{"formula": "V5HfC3N3", "sg": "P3m1, No. 156", "xc": "PBEsol", "remark": "without LO-TO splitting", "top zone-centre optical mode [cm⁻¹]": 745}
{"formula": "SeOF2", "sg": "Pca21", "case": "at 8 GPa", "xc": "rVV10", "remark": "without LO-TO splitting", "top zone-centre optical mode [cm⁻¹]": 833}